compound; case; theory; remark; result
(-111) face of bare monoclinic HfO2; ordered monolayer of the carboxylic acid C7HF5O2 (R-COOH → RCOO* + H*, R = pentafluorophenyl, H* on a surface anion), 3.44 molecules/nm², 3 per cell; rev-vdW-DF2; "this kind of calculation missed its lab check; such tilts were far too large"; mean tilt of the tails from the surface normal 10.7 degrees
ferrite (Fe); substitutional Zn dopant; RPBE; this method missed its lab check; isotropic principal value of the elastic dipole (positive if it expands the crystal) 4.6 eV